formula & symmetry & system & theory & result \\
\hline
zinc-blende GaAs & F-43m & +3.6% uniaxial strain along [111], other dimensions held & SG4 & lowest q = 0 optical phonon frequency ν_opt (minus sign if imaginary) 245.2 cm⁻¹ \\
orthorhombic Rh5Al3 & Cmmm, #65 & - & HSE06 hybrid DFT & incompressibility 227 GPa \\